DFT results

Q: What does r²SCAN+U give for RaNd₂FeO₅ (No. 140)?
A: The density is 7.86 g cm⁻³ and the energy above the convex hull of competing phases is 16 meV per atom.